DFT results

When Al1 Au1 Hg2 Te4 (I-42m) is calculated with r2SCAN+rVV10, the density is 7.34 g/cm³ and the cohesive energy is 2.59 eV/atom.